Q: What does anisotropic Eliashberg theory in r²SCAN give for ScNi2Ge in No. 225?
A: The T_c (anisotropic Eliashberg, r2SCAN) is 6.7 K.

Q: What does anisotropic Eliashberg theory in r²SCAN give for HoOsB2 in Pnma?
A: The T_c (anisotropic Eliashberg, r2SCAN) is 4.1 K.

Task: estimate the anisotropic Eliashberg theory in r²SCAN result for hexagonal TaB2.
Answer: T_c (anisotropic Eliashberg, r2SCAN) 15.5 K

Task: estimate the anisotropic Eliashberg theory in r²SCAN result for ScZr2N3 in P63mc.
Answer: T_c (anisotropic Eliashberg, r2SCAN) 0.0 K